Simulation summary

At the r2SCAN level, orthorhombic As3 Ca1 Fe4 (Pnma, No. 62) shows a largest atomic magnetic moment of 2.85 μB, a saturation magnetisation μ_0M_s of 0.00 T, a magnitude of the spin polarisation of the Fermi-level density of states of 0.00 % and an energy of the lowest non-ferromagnetic order relative to the ferromagnetic state of -43 meV per magnetic atom.
According to r²SCAN+U, DyCrO3 (Pnma) (remark: 4f moments left out) has a largest atomic magnetic moment of 2.37 μB, a saturation magnetisation μ_0M_s of 0.00 T and an energy of the lowest non-ferromagnetic order relative to the ferromagnetic state of -25 meV per magnetic atom. As measured, DyCrO3 (Pnma) has an ordered moment of 9.6 μB (for Dy, 1.5 K).
According to r2SCAN, La2MgCo2 (P4/mbm) has a largest atomic magnetic moment of 1.57 μB, a saturation magnetisation μ_0M_s of 0.00 T, a magnitude of the spin polarisation of the Fermi-level density of states of 0.00 % and an energy of the lowest non-ferromagnetic order relative to the ferromagnetic state of -63 meV per magnetic atom.
According to r2SCAN, rhombohedral C5 Hf4 U1 (R$\bar{3}$m, No. 166) has a largest atomic magnetic moment of 1.09 μB, a saturation magnetisation μ_0M_s of 0.00 T, a magnitude of the spin polarisation of the Fermi-level density of states of 0.00 % and an energy of the lowest non-ferromagnetic order relative to the ferromagnetic state of -6 meV per magnetic atom.
At the r2SCAN level, tetragonal Al2 Cu1 Mn1 (I4/mmm, No. 139) shows a largest atomic magnetic moment of 3.07 μB, a saturation magnetisation μ_0M_s of 0.00 T, a magnitude of the spin polarisation of the Fermi-level density of states of 0.00 % and an energy of the lowest non-ferromagnetic order relative to the ferromagnetic state of -165.1 meV per magnetic atom.
At the r2SCAN level, rhombohedral Co1 Ni1 O3 (R$\bar{3}$, No. 148) shows a largest atomic magnetic moment of 1.16 μB, a saturation magnetisation μ_0M_s of 0.27 T, a magnitude of the spin polarisation of the Fermi-level density of states of 100 % and an energy of the lowest non-ferromagnetic order relative to the ferromagnetic state of 55 meV per magnetic atom.
According to r2SCAN, Bi16Sc15MoO48 (R3) (remark: the magnetic order is undecided) has a largest atomic magnetic moment of 1.65 μB, a saturation magnetisation μ_0M_s of 0.03 T and an energy of the lowest non-ferromagnetic order relative to the ferromagnetic state of 0.0 meV per magnetic atom.
At the r2SCAN level, triclinic Fe3 In2 Mn4 (P$\bar{1}$, No. 2) shows a largest atomic magnetic moment of 3.83 μB, a saturation magnetisation μ_0M_s of 0.00 T, a magnitude of the spin polarisation of the Fermi-level density of states of 0.00 % and an energy of the lowest non-ferromagnetic order relative to the ferromagnetic state of -22 meV per magnetic atom.